Calculated properties

Formula; Symmetry; System; Functional; Remark; Result
In4Al3As4Sb3; Cm; -; r2SCAN+D3(BJ)-ATM; -; theoretical energy separation between the highest filled and lowest empty states 0.000 eV
BaCuP2O7; P-1; -; DFT-HSE06; -; "theoretical energy separation between the highest filled and lowest empty states 3.988 eV; largest single-site spin moment (m_max) 0.799 μ_B"
FrAuCl₃; I4/mmm; Ni-for-Au substitution (4-fold site), 1-in-8 replacement; DFT-PBEsol; -; theoretical energy separation between the highest filled and lowest empty states 0.000 eV
GdWO₄Cl; C2/m; Te-for-Cl substitution, 1-in-4 replacement; HISS; -; "theoretical energy separation between the highest filled and lowest empty states 2.120 eV; net spin magnetic moment per cell 29 μ_B; largest single-site spin moment (m_max) 6.943 μ_B"
RuGa₂; Fddd; -; optB88-vdW; -; theoretical energy separation between the highest filled and lowest empty states 0.101 eV
Ga₇P₂As₂Sb₃; Cm; Se-for-Sb substitution (site 1 of 3), 1-in-9 replacement; r2SCAN-L; -; theoretical energy separation between the highest filled and lowest empty states 0.000 eV
ordered Cd₀.₆Hg₀.₄Se; Cm; neutral interstitial Se, 30 atoms/cell; DFT (LDA); -; theoretical energy separation between the highest filled and lowest empty states 0.000 eV
In5AlAs3Sb3; Pm; Pb substituting for In (site 4 of 5), 1 in 10; DFT-HSE06; -; theoretical energy separation between the highest filled and lowest empty states 0.000 eV
Sn₆SiO₈; I4̄m2; Re-for-Sn substitution, 1-in-12 replacement; LAK; -; theoretical energy separation between the highest filled and lowest empty states 0.210 eV
GeSi₅; P2; neutral Ge vacancy defect, 48 atoms/cell; DFT-HSE06; -; theoretical energy separation between the highest filled and lowest empty states 0.077 eV
ordered ZnS₀.₇₅Se₀.₂₅; Cm; I-for-S substitution (site 1 of 6), 1-in-12 replacement; DFT-HSE06; -; theoretical energy separation between the highest filled and lowest empty states 0.000 eV
monoclinic diarsenic tritelluride; -; vanadium-for-Te substitution (site 1 of 3), with 8.33% vanadium; r2SCANh; doubtful: the moment doesn't fit the electron count, so bands are partly filled on this k-mesh; "theoretical energy separation between the highest filled and lowest empty states 0.000 eV; net spin magnetic moment per cell 2.5 μ_B; largest single-site spin moment (m_max) 2.416 μ_B"
AgIn₃Sb₂Te₂; P4̄m2; neutral In on the Te site, 32 atoms/cell; DFT-HSE06; -; theoretical energy separation between the highest filled and lowest empty states 0.000 eV
SnGe₅SSe₅; Pm; -; MS-B86bl; -; theoretical energy separation between the highest filled and lowest empty states 0.167 eV
Pt5S4Se6; P-3m1; neutral Pt vacancy (site 3 of 3), 60-atom cell; r2SCAN-L; -; theoretical energy separation between the highest filled and lowest empty states 0.023 eV
4H-zinc monosulfide; P6₃mc; Cr-for-Zn substitution (site 1 of 2), 1-in-16 replacement; DFT-HSE06; -; "theoretical energy separation between the highest filled and lowest empty states 1.756 eV; net spin magnetic moment per cell 4 μ_B; largest single-site spin moment (m_max) 3.576 μ_B"